h-BN [P63/mmc], B on N's site next to N on B's site, at the measured lattice, charge -1, spin 1/2, about C1 symmetry; PBEsol on HSE06 geometries (remark: this charge is never the stable one); net spin on all the B atoms 0.88 electrons; net spin on all the N atoms 0.12 electrons